Q: What does DFT-HSE06 give for AgAl₃AsPTe₂ (I2₁2₁2₁)?
A: The average bond length from P to its 4 closest atoms is 2.412 Å.

Q: What does DFT-r2SCAN give for Ga₅Al₂N₅AsP (Cm)?
A: The average bond length from P to its 4 closest atoms is 2.285 Å and the average bond length from As to its 4 closest atoms is 2.345 Å.

Task: estimate the DFT-PBEsol result for Ga₃Al₃Sb₂PAs₃ (Cm).
Answer: average bond length from P to its 4 closest atoms 2.375 Å and average bond length from Sb to its 4 closest atoms 2.614 Å

Q: What does DFT-r2SCAN give for Ga₃AlPN₂As (Pm)?
A: The average bond length from P to its 4 closest atoms is 2.340 Å and the average bond length from N to its 4 closest atoms is 2.001 Å.

Task: estimate the DFT-r2SCAN result for MnRuBi3P (Pm) (remark: not the ground state).
Answer: average bond length from P to its 4 closest atoms 2.491 Å and average bond length from Bi to its 4 closest atoms 2.889 Å

Q: What does DFT-r2SCAN give for molybdenum phosphide (Mo₂P₃) (C2/m)?
A: The average bond length from P to its 4 closest atoms is 2.434 Å.

Q: What does DFT-PBEsol give for Al6SbPAs4 (Cm)?
A: The average bond length from P to its 4 closest atoms is 2.400 Å and the average bond length from Sb to its 4 closest atoms is 2.618 Å.

Q: What does DFT-r2SCAN give for InGa₄P₄Sb (Cm)?
A: The average bond length from P to its 4 closest atoms is 2.425 Å.

Task: estimate the DFT-r2SCAN result for InGa2AlPN3 (Cm).
Answer: average bond length from P to its 4 closest atoms 2.274 Å and average bond length from N to its 4 closest atoms 2.049 Å

Q: What does DFT-r2SCAN give for Ga₅Al₂N₅P₂ (Cm)?
A: The average bond length from P to its 4 closest atoms is 2.277 Å.

Task: estimate the DFT-PBEsol result for Zn2Si2AsP3 (C2).
Answer: average bond length from P to its 4 closest atoms 2.306 Å and average bond length from As to its 4 closest atoms 2.389 Å

Q: What does DFT-r2SCAN give for Al₈PNAs₂Bi₂Sb₂ (Pm) (remark: doubtful: the cells may differ in a second way, such as a distortion that only some of them made, so their differences needn't come from the stated change)?
A: The average bond length from P to its 4 closest atoms is 2.371 Å and the average bond length from N to its 4 closest atoms is 2.022 Å.

Q: What does DFT-r2SCAN give for Ga3SiCP3 (Pm)?
A: The average bond length from P to its 4 closest atoms is 2.314 Å.

Task: estimate the DFT-r2SCAN result for In6Ga2As4Sb3P (Fmm2).
Answer: average bond length from P to its 4 closest atoms 2.572 Å